Calculated properties

Formula, Functional, Remark, "Formation energy (against CH4(g), H2O(g) and H2(g)) [eV]"
CH₂C(O)CHCCHC/Ir(111), optB88-vdW//rev-vdW-DF2, the same calculation in rev-vdW-DF2 missed its lab check, 6.09